Crystal; Method; Remark; one-step activation enthalpy at 298 K relative to the separated reactants [kJ mol⁻¹]
gas-phase reaction SiH2(NHtBu)2 + H2O → SiH2(NHtBu)(OH) + tBuNH2; ωB97M(2)//PBE0-D3(BJ); "not checked against measurements; the barrier from the reactants' complex may be much higher"; 74.3